rutile (TiO2), H_i–H_i, charge 0, spin 1, about C1 symmetry, nucleus: Ti with 6 O at 1.99 to 2.04 Å, 5.46 Å from the atom with the most spin
functional: HSE
remark: hardly checked against measurements for such a metal; much of the isotropic part may be the PAW potential's error; the orbital term is left out, and may be large
principal ⁴⁷Ti hyperfine value (smallest in size): 5.56 MHz
principal ⁴⁷Ti hyperfine value (middle in size): 10.7 MHz
principal ⁴⁷Ti hyperfine value (largest in size): 27.9 MHz
core-polarization part of the isotropic ⁴⁷Ti hyperfine coupling: 23.6 MHz

diamond cubic Si in Fd-3m, Ti on Si's site, charge -1, spin 1/2, about D2d symmetry, nucleus: Ti with 4 Si at 2.50 Å, part of the defect and with the most spin
functional: HSE
remark: transition-metal guests' couplings missed their lab check; sensitive to the k-mesh; much of the isotropic part may be the PAW potential's error; the orbital term is left out, and may be large
principal ⁴⁷Ti hyperfine value (smallest in size): 5.65 MHz
principal ⁴⁷Ti hyperfine value (middle in size): 5.65 MHz
principal ⁴⁷Ti hyperfine value (largest in size): 39.4 MHz
core-polarization part of the isotropic ⁴⁷Ti hyperfine coupling: 46.0 MHz